{"compound": "BiSbSeTe₂", "system": "free-standing 2D crystal, two layers, parallel, Te over Se", "method": "PBE+D3(BJ)", "theoretical Eg^dir [eV]": 0.497}
{"compound": "KNaTaNbO6", "space_group": "R3", "system": "1 + 1 superlattice", "method": "BLYP", "average volume per atom [Å³ per atom]": 13.3}